Task: estimate the rev-vdW-DF2 result for the reaction H2* + Cl* → HCl* + H* on Al-terminated θ-CuAl2(001) precovered with 9.6 Cl per nm² (cell cross-section 1.46 nm^2) (remark: this method missed its lab check on clean surfaces' barriers; the surface itself rearranges; an adsorbed state may be short-lived; the layer has a lower arrangement that the search missed; the barrier may be too high, as the path starts above the reactants' lowest state; may include a further rebuilding of the surface).
Answer: energy barrier measured from the isolated adsorbed reactants 1.44 eV